Calculated properties

| compound | symmetry | theory | total magnetic moment per atom [μB per atom] |
|---|---|---|---|
| Sc2NiGa3 | P6_3/mmc, #194 | r2SCAN | 0.16 |
| W2MoTe6 | Cmcm, #63 | r2SCAN+rVV10 | 0.00 |